Simulation summary

formula; symmetry; system; method; remark; result
Ti-doped m-ZrO2 (P21/c), 6.25 cat% Ti; -; clamped to the polar phase's (001) plane at -3% biaxial strain, in its own lowest orientation, one quasi-random Zr30Ti2O64 cell; GGA-PBEsol; not checked against measurements; "average low-frequency dielectric constant at constant strain 20.4; clamped static out-of-plane κ for the long axis along the film normal and the 2-fold axis in the film plane 16.9; direction-averaged optical permittivity 5.48; minimum principal value of the static relative permittivity tensor at fixed strain 16.6; intermediate principal clamped static permittivity ε^S 21.6; maximum principal value of the clamped static dielectric tensor (constant strain) 23.0"
gas-phase reaction Sb(SH)3 → Sb(SH)2 + SH; -; -; r2SCAN-D4//PBE0-D3(BJ); not checked against measurements; bond dissociation enthalpy at 298 K 245.1 kJ mol⁻¹
V_O near the SiO2/Si0.75Ge0.25(001) interface, Si0.75Ge0.25 strained to Si; -; 0.9 Å into the Si0.75Ge0.25 from interface 1, total charge 0, reaction: Si-Si + H2 → Si-H + H-Si; r2SCAN + transition-state theory with a kT/h prefactor; "one path at one site in one model; the reactants have a lower arrangement; not checked against measurements"; "log10 of the ZPE-corrected forward rate constant in s⁻¹ at 125 °C -4.8; log10 of the ZPE-corrected forward rate constant in s⁻¹ at 400 °C 2.7"
amorphous In-Ga-Zn-O (In:Ga:Zn = 4:1:1); -; "O atom (bonded to 1 Ga and 3 Zn; 3.29 Å from the defect) at an O vacancy (charge +2; the missing O was bonded to 1 In, 1 Ga and 2 Zn; nearest metals In at 2.3 Å, Zn at 2.4 Å, Zn at 2.5 Å, Ga at 3.1 Å and Zn at 3.2 Å)"; r²SCAN; "such values missed their lab check; a learned potential made the glass; includes a lasting rearrangement of the glass"; "¹⁷O quadrupolar coupling constant C_Q 2.21 MHz; electric field gradient asymmetry parameter 0.69"
Ta3N5; Cmcm; Mo on Ta's site, on the 8f site with 6 N neighbours at a mean 2.09 Å, with the pure elements as reservoirs; r2SCAN with HSE06 band edges; not checked against measurements; "formation energy with the Fermi level at midgap 2.44 eV; favored charge state for the Fermi level at the gap center 1 e"
LiPdIn2; Fm-3m; r2SCAN structure; r2SCAN + spin-orbit coupling + Boltzmann transport with a constant mean free path; not checked against measurements; "transverse orbital magnetoresistance Δρ/ρ at Bλ = 100 T nm (averaged over three axes) 0.77 %; transverse orbital magnetoresistance Δρ/ρ at Bλ = 1000 T nm (averaged over three axes) 23 %; ordinary (orbital) longitudinal magnetoresistance averaged over three axes at a field–mean-free-path product of 100 T nm 0.43 %; ordinary (orbital) longitudinal magnetoresistance averaged over three axes at a field–mean-free-path product of 1000 T nm 17 %"
hexagonal La2O3; -; Sr_La center; r²SCAN; -; "Sr–O nearest-neighbour bond length for charge +1 2.36 angstrom; off-centre displacement of the Sr atom at charge +1 0.29 angstrom; Sr–O nearest-neighbour bond length for charge -1 2.43 angstrom; off-centre displacement of the Sr atom at charge -1 0.01 angstrom"
reaction RhCp(CO)* → Rh(CO)* + (Cp)* on Si-terminated MnP-type RhSi(011) (axes b < a < c); -; -; r2SCAN+rVV10//rev-vdW-DF2; "the same calculation in rev-vdW-DF2 missed its lab check; a much lower path may exist; DFT didn't follow the whole path"; forward barrier Ea,fwd, referenced to the adsorbed reactant 1.35 eV
silicon atom replacing sulfur in a free-standing 1T-HfS2 monolayer; -; -; dielectric-dependent range-separated hybrid r2SCAN; "depends on the cell's size; one charge is never the lowest in HSE06 (negative U); such values missed their lab check"; "E(1+/0) - E_VBM 1.79 eV; E_CBM - E(1+/0) 1.26 eV; ε(+1/0) vs. vacuum -5.70 eV"
amorphous AlF3; -; reaction Al* + 3 F* + 2 Hhfac(g) → Al vacancy + AlF(hfac)2(g) + 2 HF(g) at a top Al atom (originally bonded to 5 F), 1.39 nm² cell; RPBE//r2SCAN+rVV10; "r2SCAN+rVV10 missed its lab check on which materials etch; one site of one small amorphous model"; energy of the overall reaction per atom removed 1.97 eV
La-for-Hf substitution at the (100)-plane 180° ferroelectric domain wall in o-phase (Pca2_1) HfO2; -; with the tetragonal pattern kept and the polar layers in register, charge -1, defect at (0.5, 0, 0.5) of the non-polar parent's cell, one defect per 51 Å² of wall; r2SCAN+rVV10; "not checked against measurements; uncorrected for its images' field, which can attract the wall"; magnitude of the defect energy difference between the two domains 0.004 eV
Ru substituting for Ni at the Σ3 (111)[1-10] symmetric tilt grain boundary in CsCl-type NiAl; -; most stable site, one solute atom per 0.57 nm²; r²SCAN; -; "nearest Al neighbor distance of the Ru solute 2.52 angstrom; nearest Ni neighbor distance of the Ru solute 2.78 angstrom; q_Bader of the Ru solute -2.92 e; volume of the Voronoi polyhedron around the Ru solute 12.2 Å^3"
amorphous Al2O3 surface bearing 7.2 OH groups per nm²; -; "bis(cyclopentadienyl)dihydridomolybdenum adsorbed on a full inhibitor layer of bis(dimethylamino)dimethylsilane (bound by SiMe2(NMe2)2 + H* → SiC4H12N* + C2H7N; 1.8 per nm²), less one molecule per cell,, 1.11 nm² cell"; transition-state theory on rev-vdW-DF2//r2SCAN+rVV10; "not checked against measurements; one patch of a glass that a learned potential made; the slab has a lower form; with estimated vibrations"; "activation energy for molecular desorption from the Arrhenius equation at 250 °C 0.91 eV; log10 of the molecular desorption rate constant in s⁻¹ at 150 °C 6.2; log10 of the molecular desorption rate constant in s⁻¹ at 250 °C 8.3; log10 of the molecular desorption rate constant in s⁻¹ at 350 °C 9.6"
Sn-doped GaN (P63mc, 1.39% of Ga sites substituted, 6.1×10²⁰ cm⁻³); -; periodic array of neutral dopants, at the undoped r2SCAN lattice, no spin-orbit coupling; TASK on r2SCAN geometries; not checked against measurements; "carrier group velocity at the Fermi surface divided by that of the pristine host band, corrected for the array's zone folding 0.93; retained spectral weight (unfolded band, Fermi surface) 82 %; Sn contribution to the band at the Fermi level 6.1 %; contribution of the replaced host atom to the band at the Fermi surface before doping 0.5 %"
bare Co(0001); -; reaction CoCp2 → Co(C5H5)* + C5H5* (CoCp2 = bis(cyclopentadienyl)cobalt), 0.84 nm² cell; r2SCAN+rVV10; "this method missed its lab check on barriers; from a constrained structure, not a true saddle"; ΔE‡ relative to the separated reactants -1.18 eV
self-trapped holes (a peroxide at charge +2) in amorphous In-Ga oxide (In:Ga = 1:1); -; on atoms within a few Å of an O site at the top of the valence band, originally bonded to Ga at 1.85 Å, In at 2.06 Å, In at 2.16 Å; HSE06 (relaxed in HSE06); "a learned potential made the glass; not checked against measurements, and a related check on crystals missed; one site in one model"; effective U of the defect -0.67 eV
gas-phase reaction Zr(OSiMe3)4 → Zr(OSiMe3)3 + OSiMe3; -; -; PBE0-D3(BJ); -; "reactant Zr-O distance to the leaving group 1.940 angstrom; total WMBO to the leaving ligand 0.93; compliance-based force constant of the bond that breaks 351 N/m; q_Bader(LG), reactant (LG = leaving group) -0.67 e; unrelaxed electronic dissociation energy 578 kJ mol⁻¹"
the aqueous reaction SiF2(NH2)(N(SiH3)2) + H3PO4 → SiF2(NH2)(OP(O)(OH)2) + SiH3(NHSiH3); -; undissociated molecules at 1 mol/L in pure water, no explicit solvent; ωB97M-V/SMD//B3LYP-D4; checked against only a few measurements; "free energy of reaction ΔGr (T = 25 °C) -27.3 kJ mol⁻¹; ΔE_elec of reaction -20.5 kJ mol⁻¹"
Ti impurity in the coherent twin boundary (Σ3 [1-10](111) symmetric tilt) of FCC Rh; -; 1.33 solute atoms per nm²; GGA-PBEsol; the same calculation in r2SCAN missed its lab check; energy change on moving the solute from its most stable bulk Rh site to the most stable segregation site (negative if bound) -0.10 eV
wurtzite ZnO co-doped with Li (25% of cation sites) and Al (25% of cation sites); -; stress-free, one quasi-random Zn24Li12Al12O48 cell; r2SCAN+rVV10; the same calculation in HSE06 missed its lab check; calculated band gap (counting any defect levels) 1.6 eV
gaseous AlMe(iBu); -; name: isobutyl(methyl)aluminium; CCSD(T)//ωB97X-D3(BJ); -; adiabatic ionization energy (AIE) 5.84 eV
aqueous [Al(C2H5O7P2)(H2O)4]; -; "octahedral, singlet, ligand bound by 2 phosphoryl O, protonated at alcohol O and phosphoryl O; ligand, in any protonation state: 1-hydroxyethane-1,1-diphosphonate"; ωB97M-V/SMD//B3LYP-D4 with no outer waters; -; "energy of the highest occupied molecular orbital -9.635 eV; ε_LUMO (orbital may be diffuse) 0.498 eV; solvation energy ΔE_solv in implicit solvent -334.8 kJ mol⁻¹; molecular electric dipole moment 26.26 D"
2H-MoSe2 (P63/mmc) with a substitutional Cl_Se density of 6.7×10²⁰ cm⁻³ (2.08% of the Se sublattice); -; bulk layered crystal, periodic array of neutral dopants, at the undoped r2SCAN+rVV10 lattice, no spin-orbit coupling; LAK on r2SCAN+rVV10 geometries; the same calculation in HSE06 missed its lab check; calculated band gap change of the undoped host at the same electron concentration in a jellium background 0.000 eV
amorphous indium zinc oxide with an atomic In:Zn ratio of 1:1; -; "O atom (bonded to 2 In and 2 Zn; 3.62 Å from the defect) at an O vacancy holding two H (charge +2; as one H on metal and a hydroxyl; the missing O was bonded to 4 In; nearest metals In at 1.9 Å, In at 2.2 Å, In at 2.3 Å, In at 2.3 Å and Zn at 3.5 Å)"; LAK on r2SCAN geometries; "such values missed their lab check; a learned potential made the glass"; ¹⁷O quadrupolar coupling constant C_Q -4.25 MHz
gaseous Ta(NEt)H3; -; name: (ethylimido)trihydridotantalum; binary-encounter-Bethe (BEB) theory on Hartree-Fock orbitals with an ωB97M-V threshold; "not checked against measurements; Hartree-Fock's electronic state may differ from DFT's"; "electron-impact total ionization cross section (TICS) at 10 eV 0.0749 Å²; electron-impact total ionization cross section (TICS) at 12 eV 0.607 Å²; electron-impact total ionization cross section (TICS) at 15 eV 2.23 Å²; electron-impact total ionization cross section (TICS) at 20 eV 5.45 Å²; electron-impact total ionization cross section (TICS) at 30 eV 9.72 Å²; electron-impact total ionization cross section (TICS) at 50 eV 12.9 Å²"
gas-phase reaction ZnCl(NHEt) → ZnCl(NH2) + C2H4; -; -; PBE0-D3(BJ); not checked against measurements; "enthalpy of activation at 298 K (one step) 256.3 kJ mol⁻¹; STS − S_reactants at 298 K and 1 bar, single step -5 J/(mol K)"
amorphous In-Zn oxide (In:Zn = 1:3); -; "Zn atom (neighbours O at 1.92, 1.96, 1.99 and 2.04 Å; nearest metal Zn at 2.62 Å; 2.15 Å from the defect) at an O vacancy (charge +1; the missing O was bonded to 1 In and 3 Zn; nearest metals In at 1.9 Å, Zn at 2.2 Å, Zn at 2.5 Å, Zn at 2.5 Å and In at 3.3 Å)"; LAK on r2SCAN geometries; "a learned potential made the glass; it may ionize in a larger cell; this form is never the stable one in HSE06"; "integrated s spin density within the atom's PAW sphere 0.001 electrons; atomic p spin population (PAW sphere) 0.002 electrons; d component of the site-projected spin magnetisation (PAW sphere) 0.012 electrons"
MgO; -; -; LDA; "this method missed its lab check; r2SCAN+rVV10 misses the rise in permittivity seen in real (Be,Mg)O films"; static εr (at 0 K) 9
SiI* → I* + Si* on the Si-terminated (111) surface of CoSi2; -; -; harmonic transition-state theory on r2SCAN+rVV10//rev-vdW-DF2; the same calculation in rev-vdW-DF2 missed its lab check on barriers; "base-10 logarithm of the forward reaction rate constant in s⁻¹ at 200 °C 5.3; base-10 logarithm of the forward reaction rate constant in s⁻¹ at 300 °C 6.7; base-10 logarithm of the forward reaction rate constant in s⁻¹ at 400 °C 7.6; log10 kb (s⁻¹ per site, unit coverages) at 300 °C 6.0"
P at the Σ9 symmetric tilt grain boundary with [1-10] tilt axis and (114) habit plane in fcc Ir; -; one solute atom per 1.25 nm²; r²SCAN; "only its sign was checked against measurements; the parted cell's thin grains changed as it relaxed"; "change in Griffith work of interfacial separation per solute atom (Rice-Wang, negative if embrittling), solute at the energetically preferred site on either fracture surface -1.74 eV; Δ(2γ_int), solute at its most stable site on either fracture surface -0.22 J m⁻²"
an O vacancy near the interface of Al2O3 on cation-terminated In0.5Ga0.5As(001); -; 0.1 Å into the In0.5Ga0.5As from interface 1, the upper cation-terminated (001) face of In0.5Ga0.5As against Al2O3, total charge 0, reaction: the O vacancy + H2 → 2 H on its cations; HSE06 + transition-state theory with a kT/h prefactor; "one path at one site in one model; an end point may not be fully relaxed; not checked against measurements"; "log10 of the ZPE-corrected forward rate constant in s⁻¹ at 125 °C -12.3; log10 of the ZPE-corrected forward rate constant in s⁻¹ at 400 °C -1.8; log10 k_−1 (k_−1 in s⁻¹, reverse step, ZPE-corrected) at 125 °C 3.1; log10 k_−1 (k_−1 in s⁻¹, reverse step, ZPE-corrected) at 400 °C 7.4"
a free-standing (001) film of 6 cation layers cut from polar orthorhombic (Pca21) Hf0.5Zr0.5O2; -; polar axis c, Hf and Zr in alternate planes, 1×2 cell, with 2 × (OH⁻ added on the positive face and H⁺ added on the negative face), doped with 2 La for Hf and 1 O vacancy per 53 Å² cell, dopants in the middle layers; r2SCAN on r2SCAN+rVV10 geometries; "not checked against measurements; the doped film is only metastable"; La dopant formation energy with hexagonal La2O3 as source and monoclinic HfO2 as sink 0.381 eV per La